r2SCAN+U predicts that hexagonal perovskite Ba3Ir2NiO9 has a magnitude of CQ(Ir) of 87.0 MHz and a highest-frequency Ir NQR line of 43.5 MHz.